Simulation summary

1. MgBe3S3Se [Pmm2], keeping the CdBe3S3Se lattice: DFT-PBEsol incompressibility 73 GPa
2. FeTeCl7 [P1], at a pressure of 2 GPa: rev-vdW-DF2 (remark: doubtful) orientationally averaged effective hole mass (harmonic average) 2.970 m0
3. Hf4VCrN4 [Cm]: DFT (r2SCAN) ⟨d_NN⟩ (Cr site, 3-fold coordination) 2.007 Å
4. NaBi2S3F [P2_1/m]: DFT (r2SCAN) lowest photon energy hν with α ≥ 10 μm⁻¹ 2.608 eV, reflectance at 589 nm 29.90 %, RI at 589 nm 3.413, Im(ñ) at 589 nm 0.010, RI at 193 nm 1.078, Im(ñ) at 193 nm 1.839
5. Cs3KRb2Se6 [Imm2]: SevenNet-l3i5 (machine-learned potential) formation enthalpy -0.94 eV per atom
6. C4H5N3O5 [P-1], (001) in-plane biaxial strain of -2.4%: r²SCAN+D3(BJ) (remark: doubtful) orientationally averaged effective hole mass (harmonic average) 3.887 m0
7. Ga2Al2PSb3 [C2]: DFT-PBEsol (remark: doubtful) average electron effective mass 0.10 m0
8. gamma-TiCu [P4/nmm]: DFT (LDA) electronic DOS in a window of about ±0.2 eV centered on the Fermi energy 0.622 states/eV per atom, mean Fermi speed 3.853 10⁵ m/s
9. Zn3HgSe4 [Pmm2]: DFT (r2SCAN) calculated band gap 0.96 eV
10. Mg6SeS2Te3 [P31m], (0001) in-plane biaxial strain of +1%: DFT-PBEsol V/N 28.4 A^3/atom
11. NiPtAu2Ag4 [Pm], (001) in-plane biaxial strain of -1.5%: DFT (r2SCAN) longest Au bond length in the first coordination shell 2.980 Å, relative change in the (001) interplanar spacing 1.399 %
12. GeSi3C3Sn [P3m1], under uniaxial strain of -3% in the [0001] direction, other dimensions fixed: M06-SX calculated band gap 0.00 eV
13. TaW6Mo [P4/mmm]: BLYP (remark: doubtful: it includes the strain energy of another functional's geometry) formation enthalpy -0.02 eV per atom
14. Ba2SnGeO6 [P4/mmm], on the lattice of Ba2SnPbO6: DFT (r2SCAN) mean nearest-neighbour (NN) spacing 2.209 Å, ⟨d_NN⟩ (Ge site, 6-fold coordination) 2.049 Å
15. CoPb8 [P-62m]: PET-OMat-S (machine-learned potential) (remark: without LO-TO splitting) ω_max(Γ) 135 cm^-1
16. Nb2Mn3Pd [P63/mmc]: hybrid DFT (HSE06) calculated band gap 0.00 eV
17. C18H12N2Se2 [P-1]: r²SCAN+D3(BJ) (remark: doubtful: it relaxed to a cell whose proportions differ from the given one's by over 8%) V/N 10.7 A^3/atom
18. NbMoGa6 [P4/mmm]: DFT (r2SCAN) V/N 15.4 A^3/atom
19. C7Br5N [Pc]: HSEsol calculated minimum direct band gap 3.870 eV
20. Hf2In2C [R-3m]: DFT (LDA) electronic DOS in a window of about ±0.2 eV centered on the Fermi energy 0.384 states/eV per atom
21. cubic perovskite KUO3: hybrid DFT (HSE06) V/N 15.8 A^3/atom
22. K6ZnCdH10 [I-42m], (001) in-plane biaxial strain of -1%: DFT (r2SCAN) average electron effective mass 0.60 m0
23. CdCuGe2P3As [P1]: MACE-MPA-0 (machine-learned potential) lowest zone-centre optic mode frequency (negative when imaginary) 58.72 cm^-1
24. Zr2N2Te [Immm]: DFT (LDA) V/N 18.6 A^3/atom
25. PbCd4S5 [Imm2]: DSH calculated minimum direct band gap 2.954 eV
26. Mn7Co [I4/mmm]: DFT-PBEsol V/N 10.5 A^3/atom
27. CsCl-type VRu: PET-OMat-S (machine-learned potential) polycrystalline longitudinal elastic wave velocity v_l 5.850 km/s, S-wave velocity of the polycrystalline material 2.716 km/s, Debye temperature derived from elastic moduli 381.7 K
28. InB2N2As [Fmm2]: rev-vdW-DF2 V/N 13.6 A^3/atom
29. Au8Zn2Tl [C2/m]: PET-MAD-S 1.6 (machine-learned potential) (remark: doubtful: it relaxed to a cell whose proportions differ from the given one's by over 8%) formation enthalpy -0.07 eV per atom
30. BaTl2Se2O8 [R-3m], +1.8% [0001]/[11-20] shear strain: DD-r²SCANH calculated minimum direct band gap 7.048 eV
31. LiNaSO4 [I-4]: DFT-PBEsol average electron effective mass 0.61 m0
32. In4AlAs5 [Cm], (100) in-plane biaxial strain of -1.5%: hybrid DFT (HSE06) calculated band gap 0.90 eV